Simulation summary

NaBi3O4Br2 (space group Amm2, #38)
functional: DFT (r2SCAN)
magnetic moment per atom: 0.00 μ_B/atom

Ti3Re2OsSi3 (space group Amm2, #38)
functional: DFT (r2SCAN)
magnetic moment per atom: 0.00 μ_B/atom

Ta2CoSi2 (space group C2/m)
functional: DFT (LDA)
magnetic moment per atom: 0.00 μ_B/atom

ordered Hf0.25Ti0.75N (space group Cmmm, #65)
functional: DFT (LDA)
magnetic moment per atom: 0.00 μ_B/atom

Mg23Zn8GeS32 (space group P-42m, #111)
functional: r²SCANh
magnetic moment per atom: 0.00 μ_B/atom

Na2CaSi4 (space group R-3m, #166)
functional: DFT (r2SCAN)
magnetic moment per atom: 0.00 μ_B/atom

Zr7N8 (space group P-1, #2)
functional: OFR2
magnetic moment per atom: 0.00 μ_B/atom

La3BiO6 (space group I213, #199)
functional: DFT (r2SCAN)
magnetic moment per atom: 0.00 μ_B/atom

Sr24HfGe7O40 (space group Imm2, #44)
functional: r²SCANh
magnetic moment per atom: 0.00 μ_B/atom

TiMo3As4 (space group Pm)
functional: r²SCAN+rVV10
magnetic moment per atom: 0.00 μ_B/atom

Ga35AlSe36 (space group P3m1, #156)
functional: HSE06+D3
magnetic moment per atom: 0.00 μ_B/atom

Ag2BeSiTe4 (space group I-42m)
functional: DFT (r2SCAN)
magnetic moment per atom: 0.00 μ_B/atom

Cs2Ag2TiTe4 (space group C222, #21)
functional: r²SCAN+rVV10
magnetic moment per atom: 0.00 μ_B/atom

apatite-type Pb5V3O12F
functional: DFT (r2SCAN)
magnetic moment per atom: 0.00 μ_B/atom

La5Te5S2 (space group C2/m, #12)
functional: r²SCAN+rVV10
magnetic moment per atom: 0.00 μ_B/atom

TmAgMo2O8 (space group P4/nnc, #126)
functional: hybrid DFT (HSE06)
remark: 4f moments left out
magnetic moment per atom: 0.00 μ_B/atom

NaLiNi2I2O12 (space group P2, #3)
functional: r²SCAN+U+rVV10
magnetic moment per atom: 0.00 μ_B/atom

ZrTi2Co3 (space group P-3m1, #164)
functional: DFT (r2SCAN)
magnetic moment per atom: 0.46 μ_B/atom

LaBiO4 (space group C2/c, #15)
functional: DFT (r2SCAN)
magnetic moment per atom: 0.00 μ_B/atom

MoSi2O6 (space group C2/c, #15)
functional: r²SCAN+U
magnetic moment per atom: 0.22 μ_B/atom

La2Ni (space group C2/m, #12)
functional: DFT (r2SCAN)
remark: the magnetic order is undecided
magnetic moment per atom: 0.14 μ_B/atom

gold oxychloride (space group R-3, #148)
functional: r²SCAN+rVV10
magnetic moment per atom: 0.00 μ_B/atom

ordered GeTe0.5Se0.5 (space group Pm, #6)
functional: DFT (r2SCAN)
magnetic moment per atom: 0.00 μ_B/atom

SrIr2Ga3 (space group Cmcm, #63)
functional: DFT (r2SCAN)
magnetic moment per atom: 0.00 μ_B/atom